Simulation summary

PBE run on CdSnO3(001) slab (C2/m), 14.1 Å thick finished: electron affinity (EA) = 5.97 eV
PBE run on ordered Mg0.5Cd0.25Zn0.25O(110) slab (P4mm), 11.1 Å thick finished: electron affinity (EA) = 3.80 eV